{"compound": "gallium interstitial close to the amorphous Al2O3/amorphous InGa3Zn2O8 interface", "system": "6.8 Å into the amorphous InGa3Zn2O8 from interface 1, bonded to 4 O at charge +3, bonded to 1 In + 3 O at charge +1", "method": "TASK", "remark": "one site in one model; the glass itself may hold the carrier; not converged with the cell's size; the same calculation in HSE06 missed its lab check", "+3/+1 CTL referenced to the VBM of amorphous InGa3Zn2O8 [eV]": 2.39}